DFT results

Q: What does PW6B95-D3(BJ)//ωB97X-D3(BJ) give for the reactant complex of the gas-phase reaction Ru(C2H5)Cp(CO) + Si(OH)(NH2)3 → RuH(OSi(NH2)3)(C2H5)Cp(CO) (singlet; second reactant: a molecular model of a silanol on nitride; surface modeled: silicon nitride) (remark: not checked against measurements)?
A: The ΔH_298 with respect to the isolated reactants is -53.6 kJ/mol.

Q: What does HSE give for bromine at the oxygen position in α-Ga₂O₃ (μ_i = μ_i(pure element) for every species) (remark: not checked against measurements)?
A: The formation energy (E_F = E_g/2) is 5.04 eV, the favored charge state for the Fermi level at the gap center is 1 e and the defect formation energy ΔH_D,q (q = +1, E_F = E_V) is 2.72 eV.

Task: estimate the r²SCAN result for aluminum at the hafnium position complexed with hydrogen at an interstitial site in monoclinic HfO₄Zr (Pc) (polar orthorhombic phase, Hf and Zr in alternate (001) planes, charge -2, C1 symmetry, local vibrational mode: the 3rd highest of 3).
Answer: mode frequency (harmonic) 1090 cm-1, harmonic mode frequency ω (96-site supercell, Brillouin zone sampled at one point) 1098 cm-1, harmonic LVM frequency ω after D-for-H substitution at the defect 809 cm-1 and harmonic LVM frequency with one ¹⁶O located 2.28 Å from the defect H replaced by ¹⁸O 1088 cm-1

Task: estimate the LAK on r2SCAN geometries result for an In atom (bonded to 6 O; 3.94 Å from the defect) at an O vacancy (charge 0; the missing O was bonded to 3 In and 1 Zn; nearest metals In at 1.7 Å, Zn at 1.7 Å, In at 2.3 Å, In at 2.6 Å and Ga at 3.6 Å) in amorphous InGaZnO₄ (remark: such values missed their lab check, which had only other elements; a learned potential made the glass; the sign means little, as η is near 1).
Answer: ¹¹⁵In C_Q 312 MHz

Task: estimate the transition-state theory on r2SCAN+rVV10 result for MoF6 adsorbed on a full inhibitor layer of acetic acid (bound by AcOH → C2H3O2* + ½ H2; 7.4 per nm²) on pristine W(110) (supercell area of 1.48 nm²) (remark: not checked against measurements; each molecule is taken to wait as the bound ion; the adsorbed precursor is ionized, so this holds only at about one per cell; with estimated vibrations).
Answer: Arrhenius E_a for molecular desorption at 400 °C 1.57 eV, log10 of the prefactor of molecular desorption in s⁻¹ at 400 °C 15.3, log10 of the rate coefficient for molecular desorption in s⁻¹ at 250 °C 0.1, log10 of the rate coefficient for molecular desorption in s⁻¹ at 400 °C 3.5 and log10 of the rate coefficient for molecular desorption in s⁻¹ at 550 °C 5.7

Task: estimate the r2SCAN+rVV10 result for OH adsorbed on Si(111), with one Cl on each top Si atom (coverage 0.87 per nm², intact).
Answer: adsorption-induced vacuum level shift -0.22 eV and size of the Hirshfeld-partitioned spin moment on the adsorbed species 0.09 μ_B

Task: estimate the r²SCAN result for a Zn atom (bonded to 4 O at 1.96 to 2.05 Å) in amorphous In-Ga-Zn oxide (In:Ga:Zn = 1:1:2) (defect-free, quenched sample 5) (remark: such values missed their lab check; a learned potential made the glass).
Answer: ⁶⁷Zn NQCC (C_Q) 22.5 MHz and quadrupole asymmetry parameter η 0.66

Q: What does r2SCAN+rVV10 give for the reaction [C6H6N]* + TiCl4 → Cl* + [C6H6N]TiCl3 at a full inhibitor layer of aniline (bound by aniline + OH* → C6H6N* + H2O; 2.7 per nm²), less one molecule per cell, on amorphous TiO2 with 4.1 OH per nm² (1.46 nm² cell) (remark: not checked against measurements; one patch of a glass that a learned potential made)?
A: The overall reaction energy, separated reactants to separated products is 0.02 eV.

Q: What does ωB97M-V/SMD//B3LYP-D4 with 12 explicit outer waters give for the aqueous equilibrium [TiO(H2O)5]²⁺ + NO3⁻ + H⁺ ⇌ [Ti(NO3)(OH)(H2O)4]²⁺ + H2O (ligand, in any protonation state: nitrate) (remark: not checked against measurements, and ωB97M-V/SMD's mean absolute error on binding constants is 1.8 log units)?
A: The logarithm of the equilibrium constant (log_10 K) at 25 °C is -5.8 and the Δ_rG° at 25 °C is 33.0 kJ/mol.

Task: estimate the RPBE ΔSCF on r2SCAN+rVV10 geometries result for a Si atom (bonded to H and 3 Cl, and to Si of the surface) of intact adsorbed SiHCl3 on bare Pnma-NiSi(010) (shortest cell edge along b) (surface coverage 0.89 nm⁻²) (remark: not checked against measurements; the thin slab distorts; the surface is metastable, as it has a lower form; at best metastable, as a reacted form is lower).
Answer: Si 2p3/2 binding energy plus the adsorbate-free surface's work function, minus the 2p3/2 binding energy of Si bonded to H and 3 Cl in gas-phase SiHCl₃ -3.57 eV

Task: estimate the r²SCAN result for an O atom (bonded to 1 In, 1 Ga and 1 Zn; 1.69 Å from the defect) at interstitial H (charge -1; as a hydroxyl; nearest metals Ga at 2.3 Å, Zn at 2.4 Å, Zn at 2.7 Å, Zn at 2.8 Å and In at 3.0 Å) in amorphous In-Ga-Zn oxide (In:Ga:Zn = 1:3:6) (remark: not checked against measurements; a learned potential made the glass; metals trap two of the electrons, and in HSE06 such forms are almost never as stable as charge +1; without the cell's charged background, about 0.2 eV higher per unit of positive charge; with the core hole its sign may differ).
Answer: ΔE_B(O 1s, initial state) with respect to the pristine-film O average 0.21 eV and O 1s binding energy shift without final-state effects, relative to the same atom in the absence of the defect 0.40 eV

Q: What does LAK on r2SCAN+rVV10 geometries give for 2H-MoSe₂ (space group P63/mmc) doped with 2.0×10²¹ cm⁻³ vanadium occupying 12.5% of the molybdenum sites (bulk layered compound, periodic impurities in the neutral charge state, lattice vectors from r2SCAN+rVV10 before doping, SOC off) (remark: not checked against measurements)?
A: The Fermi level penetration into the valence band (rigid bands of the pure host, same hole density) is 0.464 eV and the density of states at the Fermi energy for a rigid-band model of the pristine host with equal hole density is 1.3e+22 per eV per cm³.

Q: What does PBE0-D3(BJ) give for the gas-phase reaction VCl3(NH2) → VCl3 + NH2?
A: The d(V-N) to the leaving ligand in the reactant is 1.788 angstrom, the total Wiberg-Mayer bond order to the leaving ligand is 1.27, the relaxed force constant of the bond that breaks is 418 N/m, the net Bader charge on the leaving group in the reactant is -0.32 e and the ΔE_elec for dissociation into unrelaxed fragments is 316 kJ/mol.

Q: What does transition-state theory on RPBE give for a single Mo adatom on Mo(110) with Sb in a quarter of its top layer (remark: not checked against measurements; the added element's arrangement is assumed; the prefactor is assumed, and may be tenfold off)?
A: The atomic exchange rate per path, adatom with surface atom, at 25 °C is 4.5e+07 s⁻¹, the atomic exchange rate per path, adatom with surface atom, at 100 °C is 6.1e+08 s⁻¹, the atomic exchange rate per path, adatom with surface atom, at 250 °C is 1.3e+10 s⁻¹ and the atomic exchange rate per path, adatom with surface atom, at 400 °C is 7.4e+10 s⁻¹.

Task: estimate the RPBE//rev-vdW-DF2 result for the reaction Ru(dmbd)(CO)2* → Ru(dmbd)(CO)* + CO* on Ru(10-11) (dmbd: 2,3-dimethylbutadiene).
Answer: forward activation barrier from the adsorbed reactant 0.03 eV

Q: What does r2SCAN+rVV10 give for the reaction O-SiMe3* + OH → O-SiMe2(CH2)* + H2O (hydrogen abstraction by a radical; following O-H* + SiMe3(NMe2) → O-SiMe3* + HNMe2; the grafted Si is bonded to one O of the surface) on hydroxylated (101) surface of α-cristobalite SiO₂, 4.9 OH nm⁻², all single silanols (surface supercell of 1.63 nm²) (remark: not checked against measurements; no saddle was found)?
A: The activation barrier from the start of the path is 0.00 eV and the effective energy barrier including the desorption step (largest climb from any state to any later state) is 0.12 eV.

Task: estimate the ωB97M-V//PBE0-D3(BJ) result for the gas-phase reaction Si(CH3)3(N(CH3)2) → Si(CH2)(CH3)(N(CH3)2) + CH4 (remark: not checked against measurements).
Answer: Δ_rH(298 K) 201.3 kJ/mol

Task: estimate the LC-ωPBE-D3(BJ)/SMD//B3LYP-D4 result for the aqueous cleavage of the In-As bond of In(OH)2(H2O)-AsH2 (a cluster model of InAs) by HBr (3 further explicit waters, etchant at 1 mol/L, its parts already together, a path on which the metal first binds the new group) (remark: this method missed its lab check; the change with temperature is unreliable; the metal has fewer neighbors than in many solids, so may react far more easily than its film; the metal may hold too few waters; ωB97M-V's barriers on metals are below measured ones).
Answer: log10(k_Eyring/s⁻¹) per bond at 80 °C with 1 mol/L pre-associated etchant -0.2

Q: What does a collision-limit estimate on ωB97M-V//PBE0-D3(BJ) give for the gas-phase reaction SiCl3(acac) → SiCl3 + acac (acac: acetylacetonato) (remark: not checked against measurements)?
A: The log10 of an upper bound on the high-pressure rate constant in s⁻¹ at 200 °C is -24.4, the log10 of an upper bound on the high-pressure rate constant in s⁻¹ at 300 °C is -16.5 and the log10 of an upper bound on the high-pressure rate constant in s⁻¹ at 400 °C is -11.0.

Q: What does RPBE give for an ordered alloy formed by replacing 1 out of every 8 In atoms with Ga in InP (F4̄3m) (neutral In₇GaP₈ supercell, space group F4̄3m, (111)[112̄] shear, all other stress components relaxed)?
A: The shear force per unit deformed area at 42% shear strain is 4.47 GPa.

Task: estimate the transition-state theory with Eckart tunneling on ωB97M-V//ωB97X-D3(BJ) result for the gas-phase ligand exchange Pt(CH3)3Cp + SiH2Cl2 → Pt(CH3)2CpCl + SiH2ClCH3 (remark: not checked against measurements; part of the path wasn't followed, so the barrier may be higher).
Answer: log10(k_∞/k_coll) at 100 °C -30.5, log10(k_∞/k_coll) at 200 °C -25.4, log10(k_∞/k_coll) at 300 °C -22.1 and log10(k_∞/k_coll) at 400 °C -19.8

Task: estimate the GGA-PBEsol result for 6.25 cat.% Ge-doped tetragonal Hf₀.₅Zr₀.₅O₂ (P42/nmc) with 3.12% uncompensated O vacancies per O site (zero pressure, one Hf₁₅Zr₁₅Ge₂O₆₂ SQS) (remark: not checked against measurements).
Answer: minimum pseudocubic lattice parameter 5.062 angstrom, second-longest pseudocubic lattice parameter 5.063 angstrom and long-axis lattice parameter of the pseudocubic cell 5.163 angstrom

Task: estimate the ωB97M-V//ωB97X-D3(BJ) result for gaseous P(NMe2) (name: (dimethylamido)phosphorus).
Answer: singlet–triplet electronic energy gap (E_T − E_S) 0.22 eV

Q: What does scalar-relativistic CCSD(T) give for a neutral Sr atom interacting with a neutral Ta atom in vacuum (lowest-energy state found, zero impact parameter, as a function of c.m. collision energy) (remark: not checked against measurements)?
A: The r_min(E = 300 eV) is 0.938 angstrom and the r_min(E = 1000 eV) is 0.692 angstrom.

Task: estimate the HSE result for Ni on Pb's site in Pb2ZrTiO6 (R3m) (on the 3a site with 9 O neighbours at a mean 2.77 Å) (remark: this charge state isn't settled).
Answer: r_min(Ni–O), charge state q = +1 1.79 angstrom, off-center displacement of Ni (charge state +1) 1.49 angstrom, r_min(Ni–O), charge state q = 0 1.88 angstrom, off-center displacement of Ni (charge state 0) 1.56 angstrom, r_min(Ni–O), charge state q = -1 2.05 angstrom and off-center displacement of Ni (charge state -1) 1.54 angstrom

Q: What does transition-state theory on optB88-vdW//r2SCAN+rVV10 give for MoO2Cl2 adsorbed on a full inhibitor layer of ethanol (bound by EtOH + OH* → C2H5O* + H2O; 5.4 per nm²) on amorphous Al₂O₃ with 7.2 OH/nm² (supercell area of 1.11 nm²) (remark: not checked against measurements; one patch of a glass that a learned potential made; the slab has a lower form; with estimated vibrations)?
A: The Arrhenius E_a for molecular desorption at 400 °C is 0.90 eV, the log10 of the rate coefficient for molecular desorption in s⁻¹ at 250 °C is 9.5, the log10 of the rate coefficient for molecular desorption in s⁻¹ at 400 °C is 11.4 and the log10 of the rate coefficient for molecular desorption in s⁻¹ at 550 °C is 12.7.

Task: estimate the RPBE on r2SCAN geometries result for Wᵢ migration in cubic CoSi₂ (Fm3̄m) (remark: not checked against measurements).
Answer: activation energy for migration in three dimensions 2.92 eV and highest saddle-point energy along the W diffusion path relative to bulk W 3.66 eV

Q: What does PBE0-D3(BJ)/SMD//B3LYP-D4 give for H₃PO₄-mediated Y–O bond scission in the Y₂O₃ model cluster Y(OH)₂(H₂O)-OY(OH)₂(H₂O) in water (3 additional explicit water molecules, 1 M etchant, pathway in which the metal first binds the incoming group) (remark: this method missed its lab check; includes the metal's uptake of water; the metal may hold too few waters; forms with a further bridge, which can be much lower, were left out)?
A: The G_rel of the reactant complex (RC) at 25 °C, with the infinitely separated reactants set to zero is -112.1 kJ/mol, the ΔG of the first intermediate (bond unbroken, new non-aqua ligand on the metal) vs. separated reactants at 25 °C is -130.3 kJ/mol, the ΔG of the second intermediate vs. separated reactants (bond intact, new ligand other than H2O on the metal, 25 °C) is -136.4 kJ/mol, the G(TS3, Y-O forming) − G(separated reactants) at 25 °C is -124.6 kJ/mol, the ΔG of INT3 vs. separated reactants (bond intact, new ligand other than H2O on the metal, 25 °C) is -130.0 kJ/mol and the ΔG‡ of TS4 (H transfer) measured from the separated reactants at 25 °C is -127.4 kJ/mol.

Task: estimate the r2SCAN-D4//ωB97X-D3(BJ) result for the gas-phase insertion SiH2Cl2 + SiF2 → SiHCl2SiHF2.
Answer: Δ_rH(298 K) -133.0 kJ/mol

Q: What does a collision-limit estimate on CCSD(T)//PBE0-D3(BJ) give for the gas-phase reaction HfCl3(NEt2) → HfCl3 + NEt2 (remark: not checked against measurements)?
A: The log10 of an upper bound on the high-pressure rate constant in s⁻¹ at 200 °C is -26.2, the log10 of an upper bound on the high-pressure rate constant in s⁻¹ at 300 °C is -18.2 and the log10 of an upper bound on the high-pressure rate constant in s⁻¹ at 400 °C is -12.7.

Q: What does r2SCAN+rVV10 on rescaled rev-vdW-DF2 geometries give for Zn-doped Cu(110) (one substitutional dopant, site 2.5 Å below the surface) (remark: the same calculation in rev-vdW-DF2 missed its lab check on pure metals)?
A: The Zn-for-Cu substitution energy vs. solid zinc and copper is -0.28 eV and the solute segregation energy (zero at the corresponding site 3.7 Å deep, negative where this site is more stable) is -0.03 eV.

Task: estimate the HSE06 ΔSCF on r2SCAN geometries result for a vacancy of Si next to interstitial H in 4H-SiC (P63mc) (4H polytype, charge -3, on the Si site with 4 C at 1.88 to 1.89 Å, atom: C with 3 Si at 1.77 to 1.78 Å, 2.1 Å from the defect) (remark: such values missed their lab check).
Answer: C 1s core-level shift relative to the same site in the perfect crystal -3.01 eV and C 1s binding energy minus its site-averaged value in the defect-free lattice -3.04 eV